{"compound": "ZnLaSn", "space_group": "#139", "method": "HSE06", "remark": "doubtful", "density of states N(E) averaged over approximately EF ± 0.4 eV [states/eV per atom]": 0.436}